First-principles data

Q: What does r²SCAN give for the calcium manganese iron oxide Ca3MnFe2O8 [Pmn21]?
A: The bulk modulus K is 155 GPa.

Q: What does PBE give for Cs4TlIBr4 [C2/m]?
A: The cell volume per atom is 50 Å³ per atom.

Task: estimate the PBE result for LiMgPdSn-type AlCoFeTi.
Answer: formation enthalpy -0.6 eV/atom

Q: What does r²SCAN give for SrLaNi2O4 [I4/mmm]?
A: The formation enthalpy is -2.3 eV/atom.

Q: What does r²SCAN give for the titanium beryllium silicide Ti2Be3Si [P63/mmc]?
A: The cell volume per atom is 12 Å³ per atom.

Task: estimate the r²SCAN result for the cesium hafnium fluoride Cs2HfF6 [Cmcm].
Answer: magnetic moment per atom 0.0 μB per atom

Q: What does PBE give for Cs2PdBi2 intermetallic [Cmcm]?
A: The crystallographic density D_x is 6.07 g/cc, the energy above the convex hull of competing phases is -51 meV per atom and the energy of cohesion is 2.45 eV/atom.

Q: What does r²SCAN+rVV10 give for the (0001) face of BrHY [R-3m]?
A: The electron work function is 3.3 eV.